First-principles data

1. WC-type NbN, (11-20) face, 4.4 Å film: DFT (PBEsol) electronic DOS in a window of about ±0.2 eV centered on the Fermi energy 0.927 states/eV per atom
2. GeSb2Se2Te2 [R-3m], (10-11) face, 3.5 Å film: DFT-LDA electronic DOS in a window of about ±0.2 eV centered on the Fermi energy 0.459 states/eV per atom
3. CoTi [Pm-3m], (110) surface, 12.5 Å film: DFT (PBEsol) (remark: doubtful) electronic DOS in a window of about ±0.2 eV centered on the Fermi energy 0.984 states/eV per atom
4. ZrSeTe [P3m1], sheet, 3 layers: r2SCAN+D3(BJ) electronic DOS in a window of about ±0.2 eV centered on the Fermi energy 0.093 states/eV per atom
5. ZrPtSb2Br2 [Pm]: r2SCAN+rVV10 electronic DOS in a window of about ±0.2 eV centered on the Fermi energy 0.352 states/eV per atom
6. NaYAgIn, (110)-oriented slab, about 8 Å thick: DFT (PBEsol) electronic DOS in a window of about ±0.2 eV centered on the Fermi energy 0.750 states/eV per atom
7. AuGaAl [P4mm]: optB88-vdW electronic DOS in a window of about ±0.2 eV centered on the Fermi energy 0.278 states/eV per atom, mean Fermi velocity ⟨vF⟩ 9.072 10⁵ m/s
8. bcc Ta, (110) face, 18.6 Å film: WC electronic DOS in a window of about ±0.2 eV centered on the Fermi energy 1.299 states/eV per atom
9. InP, (110) film, about 8 Å thick, with Ga for the outermost In: AM05 electronic DOS in a window of about ±0.2 eV centered on the Fermi energy 0.373 states/eV per atom
10. Pd2BiSb [P-6m2]: PW91 electronic DOS in a window of about ±0.2 eV centered on the Fermi energy 0.480 states/eV per atom, mean Fermi velocity ⟨vF⟩ 7.897 10⁵ m/s
11. ZrNbZn2 [Amm2], (010) face, 6.3 Å film: DFT (PBE) electronic DOS in a window of about ±0.2 eV centered on the Fermi energy 1.084 states/eV per atom
12. MnFeTe2 [P-3m1], (10-10) surface, 3.6 Å film: DFT (PBE) electronic DOS in a window of about ±0.2 eV centered on the Fermi energy 0.922 states/eV per atom, spin polarisation in the vicinity of the Fermi level -42.97 %, largest atomic spin magnetic moment 3.752 Bohr magnetons
13. hcp Ru [P63/mmc], (10-10) surface, 7.0 Å film: PBE+rVV10L electronic DOS in a window of about ±0.2 eV centered on the Fermi energy 1.416 states/eV per atom
14. FeCo2 [I4/mmm]: DFT-LDA electronic DOS in a window of about ±0.2 eV centered on the Fermi energy 1.089 states/eV per atom, mean Fermi velocity ⟨vF⟩ 2.986 10⁵ m/s, spin polarisation in the vicinity of the Fermi level -21.03 %, largest atomic spin magnetic moment 2.349 Bohr magnetons
15. ScAu2 [I4/mmm], (001) face, 13.2 Å film: DFT (r2SCAN) electronic DOS in a window of about ±0.2 eV centered on the Fermi energy 0.693 states/eV per atom
16. In2GaTe4 [P3m1]: PBE+rVV10L electronic DOS in a window of about ±0.2 eV centered on the Fermi energy 0.468 states/eV per atom
17. NbC [F-43m], (110) face, 5.1 Å film: DFT (PBE) electronic DOS in a window of about ±0.2 eV centered on the Fermi energy 0.549 states/eV per atom
18. CaF2-type CoSi2: DFT (r2SCAN) electronic DOS in a window of about ±0.2 eV centered on the Fermi energy 0.333 states/eV per atom, mean Fermi velocity ⟨vF⟩ 7.671 10⁵ m/s
19. Ti2CN [R-3m]: DFT (r2SCAN) electronic DOS in a window of about ±0.2 eV centered on the Fermi energy 0.322 states/eV per atom, mean Fermi velocity ⟨vF⟩ 6.172 10⁵ m/s
20. PbSiGe2 [Pmn2_1], (100) face, 6.3 Å film: DFT-LDA (remark: doubtful) electronic DOS in a window of about ±0.2 eV centered on the Fermi energy 0.254 states/eV per atom
21. fcc Co, (111) face, 22.0 Å film: LDA (VWN) electronic DOS in a window of about ±0.2 eV centered on the Fermi energy 1.116 states/eV per atom, spin polarisation in the vicinity of the Fermi level -69.01 %, largest atomic spin magnetic moment 1.702 Bohr magnetons
22. Fe3CoPdNi [Amm2], (010) face, 5.5 Å film: DFT (PBEsol) (remark: doubtful) electronic DOS in a window of about ±0.2 eV centered on the Fermi energy 1.107 states/eV per atom, spin polarisation in the vicinity of the Fermi level -62.44 %
23. LiZn, (111)-oriented slab, about 14 Å thick, with Al for the outermost Zn: DFT (PBE) electronic DOS in a window of about ±0.2 eV centered on the Fermi energy 0.333 states/eV per atom
24. Mg3Lu, (111)-oriented slab, about 10 Å thick: DFT-LDA electronic DOS in a window of about ±0.2 eV centered on the Fermi energy 0.809 states/eV per atom
25. B20 NiSi, (001) face, 9.0 Å film: DFT (PBE) electronic DOS in a window of about ±0.2 eV centered on the Fermi energy 0.338 states/eV per atom
26. C49 HfSi2 [Cmcm], (001) surface, 9.1 Å film: DFT (r2SCAN) electronic DOS in a window of about ±0.2 eV centered on the Fermi energy 0.322 states/eV per atom
27. LiFeAs, (100)-oriented slab, about 8 Å thick, with Cd for the outermost Li: DFT (PBE) electronic DOS in a window of about ±0.2 eV centered on the Fermi energy 0.671 states/eV per atom, spin polarisation in the vicinity of the Fermi level -11.79 %, largest atomic spin magnetic moment 2.175 Bohr magnetons
28. ordered Zr0.5Ti0.5Si [Pmn2_1], (100) face, 5.5 Å film: DFT (PBEsol) electronic DOS in a window of about ±0.2 eV centered on the Fermi energy 0.554 states/eV per atom
29. Mo3WSi8 [Immm], (010) surface, 11.8 Å film: DFT (PBEsol) electronic DOS in a window of about ±0.2 eV centered on the Fermi energy 0.408 states/eV per atom
30. ordered W0.6Mo0.4Si2 [Fmmm], (010) face, 7.8 Å film: WC (remark: doubtful) electronic DOS in a window of about ±0.2 eV centered on the Fermi energy 0.597 states/eV per atom
31. CaAgNiP2 [I-4m2]: DFT (PBE) electronic DOS in a window of about ±0.2 eV centered on the Fermi energy 0.261 states/eV per atom
32. AgSb2AlSe5 [P3m1], two-dimensional crystal, 1 layer: DFT-LDA electronic DOS in a window of about ±0.2 eV centered on the Fermi energy 0.229 states/eV per atom